We ran r2SCAN on Si2TeS3 in C2 and found that its shear modulus is 18 GPa and its Young's modulus is 44 GPa.

We ran r2SCAN on Ca3Mg2Cu2Sb4 in P-3m1 and found that its shear modulus is 34 GPa and its Young's modulus is 84 GPa.

When NiCr2O7 in P21/c is calculated with r2SCAN+U, the shear modulus is 25 GPa and the Young's modulus is 57 GPa.

We ran r2SCAN on orthorhombic Ta₂Mo₄C₃N₃ in Pmm2, orthorhombic and found that its shear modulus is 264 GPa and its Young's modulus is 639 GPa.

When BaCu2O4 in Cmmm is calculated with r2SCAN+U, the shear modulus is 28 GPa and the Young's modulus is 75 GPa.

We ran r2SCAN+U on monoclinic FeF₄ in C2/c, monoclinic and found that its shear modulus is 11 GPa and its Young's modulus is 28 GPa.

When trigonal K₂Hg₃Cd₃Po₄Te₃ in P3, trigonal is calculated with r2SCAN+rVV10, the shear modulus is 12 GPa and the Young's modulus is 31 GPa.

When monoclinic TiSb₂O₅ in C2/c, monoclinic is calculated with r2SCAN+rVV10, the shear modulus is 28 GPa and the Young's modulus is 69 GPa.

We ran r2SCAN+U+rVV10 on RbFeSiO4 in P21 and found that its shear modulus is 22 GPa and its Young's modulus is 55 GPa.

When orthorhombic SmMoO₃ in Cmcm, orthorhombic is calculated with r2SCAN+U, the shear modulus is 84 GPa and the Young's modulus is 220 GPa.

When tetragonal Ca₄TlPb₃ in P4/mmm, tetragonal is calculated with r2SCAN, the shear modulus is 16 GPa and the Young's modulus is 41 GPa.

When Ru4ZnSi3 in Im-3m is calculated with r2SCAN, the shear modulus is 131 GPa and the Young's modulus is 338 GPa.

We ran r2SCAN+rVV10 on rhombohedral KMoF₇ in R3, rhombohedral and found that its shear modulus is 11 GPa and its Young's modulus is 28 GPa.

When hexagonal ReRuB₄ in P6̄m2, hexagonal is calculated with r2SCAN, the shear modulus is 253 GPa and the Young's modulus is 606 GPa.

When cubic Li₂MgAg in Fm3̄m, cubic is calculated with r2SCAN, the shear modulus is 10 GPa and the Young's modulus is 27 GPa.

When tetragonal CsKPdC₂ in P4₁2₁2, tetragonal is calculated with r2SCAN, the shear modulus is 13 GPa and the Young's modulus is 34 GPa.